compound  space group  case  method  remark  result
Cs2LiIrBr6  P-3m1  Se substituting for Br, 1 in 18  SCAN+rVV10  -  M_tot per cell 0.999 μ_B; largest local spin magnetic moment μ_spin 0.390 μ_B
gamma-germanium nitride  Fd3̄m  Re atom occupying a Ge lattice site (6-fold site), substituted fraction x = 1/12  r2SCAN+rVV10  -  M_tot per cell 3 μ_B; largest local spin magnetic moment μ_spin 1.681 μ_B
Ba₄P₂S  I4₁/amd  neutral Ba vacancy, periodic cell with 28 atoms  DD-r2SCANH  -  M_tot per cell 2 μ_B
InGaZnO4  R3m  Co substituting for Ga, 1 in 4  PBEsol+SOC  -  M_tot per cell 2.006 μ_B; largest local spin magnetic moment μ_spin 1.665 μ_B; maximum magnitude of the site-projected orbital moment 0.123 μ_B
LaMn₂Al₂C  P4/mmm  neutral La vacancy, periodic cell with 24 atoms  GGA-PBEsol  doubtful  M_tot per cell 7.753 μ_B
SrCu₄Sn  F4̄3m  Mn atom occupying a Cu lattice site, substituted fraction x = 1/16  r²SCAN  doubtful: the moment doesn't fit the electron count, so bands are partly filled on this k-mesh  M_tot per cell 4.222 μ_B; largest local spin magnetic moment μ_spin 3.877 μ_B
ordered K₀.₂Na₀.₈I  Immm  neutral I vacancy (site 2 of 3), periodic cell with 30 atoms  rSCAN  -  M_tot per cell 1 μ_B; largest local spin magnetic moment μ_spin 0.015 μ_B
CsSnFBr₂  P1̄  neutral Cs vacancy, periodic cell with 30 atoms  r²SCAN  -  M_tot per cell 1 μ_B; largest local spin magnetic moment μ_spin 0.134 μ_B
TiSn₃SSe₇  P3m1  N atom occupying a Se lattice site (site 4 of 7), substituted fraction x = 1/28  rVV10  -  M_tot per cell 1 μ_B; largest local spin magnetic moment μ_spin 0.508 μ_B
SrHOI  P6₃mc  neutral I interstitial, periodic cell with 32 atoms  vdW-DF-C09  -  M_tot per cell 1 μ_B; largest local spin magnetic moment μ_spin 0.363 μ_B
C15 TiCo2  Fd-3m  Au substituting for Co, 1 in 16  HISS  doubtful  M_tot per cell 11.37 μ_B
tetragonal perovskite potassium niobate  -  Cr atom occupying a Nb lattice site, 16.7% Cr doping  r²SCAN  -  M_tot per cell 0.999 μ_B; largest local spin magnetic moment μ_spin 1.048 μ_B
FeIn2S4  I-42m  neutral S interstitial, 35-atom cell  optB88-vdW  -  M_tot per cell 20 μ_B; largest local spin magnetic moment μ_spin 3.308 μ_B
Nb₃TeCl₇  -  neutral Cl vacancy (site 2 of 3) in a sheet, periodic cell with 33 atoms  r²SCAN  -  M_tot per cell 1 μ_B; largest local spin magnetic moment μ_spin 0.157 μ_B
K₂AlH₅  P4/mmm  neutral H vacancy (1-fold site), periodic cell with 32 atoms  r2SCAN+D3(BJ)  -  M_tot per cell 1 μ_B; largest local spin magnetic moment μ_spin 0.037 μ_B
GST124  R3m  W atom occupying a Sb lattice site (site 2 of 2), substituted fraction x = 1/8  TASK  -  M_tot per cell 3 μ_B; largest local spin magnetic moment μ_spin 2.079 μ_B